## C4H9NO4S (Pc)
r2SCAN+D3(BJ) results
heat of formation: -0.6 eV/atom

## C5H3I2N (Fmm2), at 3 GPa
AK13 results
harmonic average of the effective mass of holes over crystal directions: 1.020 m0

## SrInAs (P-6m2)
PET-OMAD-S (machine-learned potential) results
remark: without LO-TO splitting
maximum zone-center phonon frequency (no LO-TO splitting): 165 cm^-1

## AgAuZnSiS4 (I-4)
evGW0@r2SCAN results
calculated E_g (direct): 1.999 eV

## RhGa2Al6 (P-62m)
SCAN results
near-Fermi-level density of states (DOS, window half-width ≈ 0.2 eV): 0.265 states/eV per atom

## Al4SiO8 (C2/m), -1.2% biaxial strain in the (001) plane
DFT (r2SCAN) results
mean atomic volume: 9 Å³ per atom

## ScGe3 (Cmcm)
rVV10 results
mean atomic volume: 19 Å³ per atom

## Mn3Ir2PdNi6 (Pmm2)
PET-OMat-S (machine-learned potential) results
bulk modulus B_0: 173 GPa